Simulation summary

With r2SCAN+rVV10, we obtain for a single Pd atom on unsupported pristine trigonal-prismatic (1H) monolayer WSe2 at 2% equibiaxial tensile strain (remark: not checked against measurements) an Eb for penetration through the sheet, from the landing site of 2.87 eV. Calculations on the gas-phase reaction Sn(dmae)2 → Sn(dmae) + dmae (dmae: 2-dimethylaminoethoxo) with a collision-limit estimate on r2SCAN-D4//PBE0-D3(BJ) (remark: not checked against measurements) yield a log₁₀ of the upper-bound high-pressure-limit rate coefficient in s⁻¹ at 200 °C of -17.5, a log₁₀ of the upper-bound high-pressure-limit rate coefficient in s⁻¹ at 300 °C of -10.7 and a log₁₀ of the upper-bound high-pressure-limit rate coefficient in s⁻¹ at 400 °C of -5.9. With RPBE//rev-vdW-DF2, we obtain for the reaction TiI4* → TiI3* + I* on Si-terminated C54-TiSi2(111) precovered with 8.8 Si per nm² (1.36 nm² cell) (remark: the reactant is unbound in this method, so this means little) an intrinsic activation energy of the surface step, from the adsorbed reactant of 0.29 eV. With PBEsol on HSE06 geometries, we obtain for interstitial H next to interstitial O in HfO2 (space group Pca21) (charge 0, spin 1/2, about C1 symmetry, nucleus: Hf with 8 O at 2.09 to 2.58 Å, 2.12 Å from the atom with the most spin) (remark: this charge is never the stable one; the electron may be partly the host's own) a local spin population from Voronoi analysis of 0.001 electrons. Calculations on TiO2:Ga (rutile, 2 Ga_Ti + 1 V_O in 8 f.u.) (lowest arrangement found, (101) film clamped to the lattice of RuO2, space group P1, the ideal rutile cell's axes) with PBEsol on r2SCAN+rVV10 geometries (remark: not checked against measurements; for one orientation of the dopants) yield a ⟨Z*aa⟩ of Ga of 3.29 e, a site-averaged b-axis Born effective charge of gallium of 3.18 e, a Born effective charge along c averaged over all Ga ions of 3.99 e, a ⟨Z*aa⟩ of Ti of 6.01 e, a site-averaged b-axis Born effective charge of titanium of 5.73 e and a Born effective charge along c averaged over all Ti ions of 6.64 e. With LAK on r2SCAN geometries, we obtain for an In atom (bonded to 5 O; to 6 O without the defect; 3.88 Å from the defect) at an O vacancy holding two H (charge 0; as two H on metals; the missing O was bonded to 3 In and 1 Zn; nearest metals In at 1.9 Å, In at 2.5 Å, In at 2.5 Å, Zn at 2.6 Å and In at 3.6 Å) in amorphous In-Ga-Zn-O (In:Ga:Zn = 5:1:3) (remark: such values missed their lab check, which had only other elements; a learned potential made the glass) a ¹¹⁵In nuclear quadrupole coupling constant (C_Q) of -321 MHz. With transition-state theory on rev-vdW-DF2//r2SCAN+rVV10 (no better than guessing on published processes), we obtain for the initial uptake of bis(acetylacetonato)dioxomolybdenum after the inhibitor acetylacetone (enol) (100 Pa; a full layer wherever it stays) on uncovered Mo(110) vs. NH2/NH-terminated amorphous Si3N4 (4.3 and 4.3 per nm² respectively) (precursor at 10 Pa) (remark: this method missed its lab check on sticking probabilities; first steps on ideal surfaces, not a film's selectivity; one patch of a glass that a learned potential made; the limits are for a further step that takes 1 s or no time; the slab has a lower form; this approach missed its lab check on selectivity; uptake on Mo(110) is rough; uptake on Si3N4 may be too low) a lower limit of log10 r_uptake(Mo(110)) − log10 r_uptake(Si3N4) at 150 °C of -17.0, a lower limit of log10 r_uptake(Mo(110)) − log10 r_uptake(Si3N4) at 250 °C of -16.7, a lower limit of log10 r_uptake(Mo(110)) − log10 r_uptake(Si3N4) at 350 °C of -15.6, an upper bound of log_10(r_Mo(110)/r_Si3N4), r = uptake rate, at 150 °C of -11.2, an upper bound of log_10(r_Mo(110)/r_Si3N4), r = uptake rate, at 250 °C of -9.0 and an upper bound of log_10(r_Mo(110)/r_Si3N4), r = uptake rate, at 350 °C of -7.5. With DFT (PBEsol), we obtain for bcc Mo Σ3 (112)[1-10] symmetric tilt grain boundary containing Ag solute (one solute atom per 0.73 nm²) (remark: only its sign in r2SCAN was checked against measurements) a free-surface minus interface segregation energy per solute atom (Rice-Wang, negative = embrittling), with the most stable site on either fracture surface of -1.72 eV. With HSE06 on r2SCAN geometries, we obtain for an In atom (bonded to 6 O; 3.38 Å from the defect) at interstitial H (charge -1; as H on metal; nearest metals Zn at 1.8 Å, In at 1.9 Å, Zn at 2.5 Å, In at 3.4 Å and Zn at 3.5 Å) in a-InGaZnO4 obtained at a quenching rate of 3 K ps⁻¹ (remark: such values missed their lab check, which had only other elements; a learned potential made the glass; usually not the lowest form at this charge; includes a lasting rearrangement of the glass) a ¹¹⁵In nuclear quadrupole coupling constant (C_Q) of 230 MHz. With r2SCAN meta-GGA, we obtain for C_{i} in ZnSe (remark: this charge state isn't settled) a Bader charge of the C atom in charge state 0 of -0.84 e. With r2SCAN meta-GGA, we obtain for a Zn atom (neighbours O at 1.92, 1.97, 2.00 and 2.18 Å; H at 1.72 Å; nearest metal Zn at 2.95 Å; 1.72 Å from the defect) at interstitial H (charge 0; as H on metal; nearest metals Zn at 1.7 Å, Zn at 1.8 Å, In at 2.4 Å, Zn at 3.2 Å and In at 3.3 Å) in amorphous InZnO_x (In/Zn = 1/1) (remark: a learned potential made the glass; the structure isn't a minimum in HSE06; the isotropic part lacks core polarization; this form is never the stable one in HSE06) an a_iso(⁶⁷Zn) of -38.5 MHz, a ⁶⁷Zn hyperfine coupling Axx (smallest-magnitude principal value) of -27.6 MHz, a ⁶⁷Zn hyperfine coupling Ayy (intermediate-magnitude principal value) of -32.3 MHz and a ⁶⁷Zn hyperfine principal value (largest in magnitude) of -55.7 MHz. Calculations on Y2Ni2Sn (space group Immm) (r2SCAN structure, axes a < b < c) with LAK yield a ⟨vF⟩ of 4.24 ×10⁵ m/s.